Calculated properties

Calculations on gaseous GaH2F with ωB97M-V//r2SCAN+rVV10 (remark: only r2SCAN+rVV10 has a lab check's verdict) yield an energy change on forming the dimer from two monomers, per dimer of -1.73 eV.